formula, symmetry, system, method, remark, result
barium iridium zinc oxide (Ba2IrZnO6), No. 225, -2% (001) biaxial strain, DFT-PBEsol, not the ground state; without LO-TO splitting, highest phonon wavenumber at q = 0 (without LO–TO splitting) 754 cm⁻¹
intermetallic AlNb5, No. 65, pressurized to 7.5 GPa, HISS, -, mean density of states in a window of roughly ±0.2 eV centred on EF 0.702 states/eV per atom
potassium lithium selenide (KLiSe), No. 129, -, GW (G0W0@PBEsol), -, calculated energy gap 4.20 eV
intermetallic ScIn2Al, No. 123, -, DFT-r2SCAN, -, lowest ω_opt(Γ) (< 0 if imaginary) 92.84 cm⁻¹; e-ph resistivity at 300 K (I ∥ ab) 11.66 μΩ-cm; e-ph resistivity at 300 K (I ∥ c) 13.22 μΩ-cm; λ 0.365; electron mean free path at 300 K 11.71 nm